Formula  Symmetry  System  Theory  Remark  Result
amorphous In-Ga-Zn oxide (In:Ga:Zn = 10:1:1)  -  O atom (bonded to 4 In; 3.28 Å from the defect) at interstitial H (charge -1; as H on metal; nearest metals Ga at 1.6 Å, In at 2.9 Å, In at 3.1 Å, Zn at 3.2 Å and In at 3.3 Å)  r2SCAN  such values missed their lab check; a learned potential made the glass; the structure isn't a minimum in HSE06; usually not the lowest form at this charge  ¹⁷O C_Q -2.73 MHz; quadrupolar asymmetry 0.71
GaAlSb2  P-4m2  Fe on Ga's site, an ordered alloy  r2SCAN+rVV10  -  number of unpaired electrons (q = 0) 5; number of unpaired electrons (q = -1) 4; m_loc(Fe), q = 0, PAW-sphere projection 3.48 μ_B; m_loc(Fe), q = -1, PAW-sphere projection 3.24 μ_B